Task: estimate the B2GP-PLYP-D3(BJ)//ωB97X-D3(BJ) result for the gas-phase dissociation Rh(hfac)(C2H4)2 → Rh(hfac)(C2H4) + C2H4 (hfac: hexafluoroacetylacetonato) (remark: not checked against measurements).
Answer: bond dissociation energy at 0 K 2.01 eV

Task: estimate the r2SCAN result for an O atom (neighbours Zn at 1.96 Å (which has 4 O), Zn at 1.98 Å (5 O), In at 2.08 Å (4 O), Zn at 2.13 Å (4 O); 3.28 Å from the defect) at an O vacancy (charge +1; the missing O was bonded to 2 In and 1 Ga; nearest metals In at 1.1 Å, In at 2.4 Å, Ga at 2.9 Å, Ga at 3.3 Å and Zn at 3.7 Å) in InGaZnO4 quenched into the amorphous state at 270 K ps⁻¹ (remark: not checked against measurements; a learned potential made the glass; the structure isn't a minimum in HSE06; this form is never the stable one in HSE06).
Answer: ¹⁷O isotropic hyperfine coupling constant -51.0 MHz, smallest-magnitude principal value of the ¹⁷O hyperfine tensor -37.7 MHz, ¹⁷O HFC tensor principal value of intermediate magnitude -37.9 MHz and ¹⁷O hyperfine coupling A_zz (largest-magnitude principal value) -77.6 MHz

Task: estimate the r2SCAN result for Cl on C's site next to a vacancy of C in 4H-SiC (P63mc) (in its lowest form at each charge) (remark: not checked against measurements).
Answer: ΔV_rel (q = +3, E_F = E_V) 9.6 Å3, relaxation volume in charge state +3 with the Fermi level at the conduction band minimum 10.7 Å3, linear strain dependence of the formation energy under in-plane biaxial tension on (001), defect charge +3, Fermi level pinned at the valence band edge -171 meV/%, strain derivative of the defect formation energy for uniaxial stress along [100] (tensile strain positive), charge state +3, E_F at the VBM, minimum over defect orientations -99 meV/% and maximum strain derivative of the defect formation energy over orientations, uniaxial tension along [100], charge state +3, Fermi level at the VBM -53 meV/%

Q: What does transition-state theory on r2SCAN+rVV10 give for the reaction N-H* + MoOF4 → N-MoOF3* + HF at a full inhibitor layer of acetic acid (bound by AcOH + NH2* → C2H3O2* + NH3; 4.3 per nm²), less one molecule per cell, on amorphous Si3N4, surface groups: 4.3 NH2/nm² + 4.3 NH/nm² (1.16 nm² supercell, gas pressure 10 Pa) (remark: not checked against measurements; its edge-sharing tetrahedra may be unusually reactive; one patch of a glass that a learned potential made; the slab has a lower form; with estimated vibrations)?
A: The lg(k_des/s⁻¹) for gaseous product desorption, T = 400 °C is 10.3 and the log10 of the reactive sticking probability at 400 °C is -2.8.